First-principles data

compound  symmetry  system  functional  result
GaBP2  R3m, No. 160  -  DFT (r2SCAN)  theoretical E_P at the smallest direct gap 0.22 eV
Cs3Hg6Sn4F23  C2/m, No. 12  -  DFT (r2SCAN)  theoretical E_P at the smallest direct gap 2.32 eV
Rb2AgAuH6  I4/mmm  -  DFT (r2SCAN)  theoretical E_P at the smallest direct gap 4.03 eV
AlSnSbO6  P312, No. 149  gap: HSE06, wavelength: 589, thickness: 500  DFT (r2SCAN)  theoretical E_P at the smallest direct gap 1.51 eV
Li2TiS3  Fddd, No. 70  gap: G0W0, wavelength: 589, thickness: 500  r²SCAN+rVV10  theoretical E_P at the smallest direct gap 0.00 eV
CaLa2GeCl4  P-3m1, No. 164  -  r²SCAN+rVV10  theoretical E_P at the smallest direct gap 1.10 eV
CsAs  P-62m, No. 189  -  r²SCAN+rVV10  theoretical E_P at the smallest direct gap 0.00 eV; theoretical absorption onset offset E_onset − E_g 0.24 eV
SiClF2  P-1, No. 2  gap: HSE06, wavelength: 589, thickness: 500  DFT (r2SCAN)  theoretical E_P at the smallest direct gap 2.34 eV
ordered Mg0.5Cd0.5SnP2  I-42m, No. 121  -  DFT (r2SCAN)  theoretical E_P at the smallest direct gap 3.78 eV; theoretical absorption onset offset E_onset − E_g 0.20 eV
LiTaMoO6  P-421m, No. 113  -  DFT (r2SCAN)  theoretical E_P at the smallest direct gap 0.00 eV
LiPN2  I-42d, No. 122  -  DFT (r2SCAN)  theoretical E_P at the smallest direct gap 0.00 eV
SrGeTeS  Pmn21, No. 31  -  DFT (r2SCAN)  theoretical E_P at the smallest direct gap 3.66 eV
Ca2BCF3  Cmce  -  r²SCAN+rVV10  theoretical E_P at the smallest direct gap 2.91 eV
ordered ZrSe1.5S0.5  R-3m, No. 166  gap: G0W0, wavelength: 1550, thickness: 500  DFT (r2SCAN)  theoretical E_P at the smallest direct gap 0.20 eV
CuPt-ordered GaAs0.5P0.5  R3m, No. 160  -  DFT (r2SCAN)  theoretical E_P at the smallest direct gap 3.93 eV
SiS4  I41/amd  gap: HSE06, wavelength: 589, thickness: 500  r²SCAN+rVV10  theoretical E_P at the smallest direct gap 0.00 eV
K2NiP2  Cmcm, No. 63  -  r²SCAN+rVV10  theoretical E_P at the smallest direct gap 0.00 eV
TaSe2Br2  C2/m  -  r²SCAN+rVV10  theoretical E_P at the smallest direct gap 0.05 eV
Ba3Zn2As2O2  R-3m  -  DFT (r2SCAN)  theoretical E_P at the smallest direct gap 9.70 eV; theoretical absorption onset offset E_onset − E_g 0.05 eV
Be(OH)F  Pmn21, No. 31  gap: G0W0, wavelength: 157, thickness: 500  DFT (r2SCAN)  theoretical E_P at the smallest direct gap 1.34 eV
CdCl2  R-3m  -  r²SCAN+rVV10  theoretical E_P at the smallest direct gap 2.83 eV
BaSb2S4  C2/m, No. 12  -  r²SCAN+rVV10  theoretical E_P at the smallest direct gap 1.80 eV
zinc blende AlSb  -  -  r²SCAN+rVV10  theoretical E_P at the smallest direct gap 17.72 eV; theoretical absorption onset offset E_onset − E_g 0.73 eV
Li2TiBr6  P-31m, No. 162  gap: HSE06, wavelength: 589, thickness: 500  r²SCAN+rVV10  theoretical E_P at the smallest direct gap 0.35 eV
BaNb2WSe6  P-62m, No. 189  -  r²SCAN+rVV10  theoretical E_P at the smallest direct gap 2.89 eV; theoretical absorption onset offset E_onset − E_g 0.05 eV
PdSe6Br2  P-1, No. 2  -  DFT (r2SCAN)  theoretical E_P at the smallest direct gap 0.00 eV
LiIn2PS2  P-4m2, No. 115  -  r²SCAN+rVV10  theoretical E_P at the smallest direct gap 4.01 eV; theoretical absorption onset offset E_onset − E_g 0.09 eV
Na4ZnPCl3  P63/mmc  -  r²SCAN+rVV10  theoretical E_P at the smallest direct gap 5.01 eV
Mg2ZrS4  Cmmm, No. 65  gap: own, wavelength: 589, thickness: 500  DFT (r2SCAN)  theoretical E_P at the smallest direct gap 1.53 eV
rhombohedral BaTiO3  R3m, No. 160  -  DFT (r2SCAN)  theoretical E_P at the smallest direct gap 0.29 eV
Cs2PdCl4  P4/mmm, No. 123  -  r²SCAN+rVV10  theoretical E_P at the smallest direct gap 0.00 eV
NbSe2Br2  C2/m, No. 12  -  DFT (r2SCAN)  theoretical E_P at the smallest direct gap 0.06 eV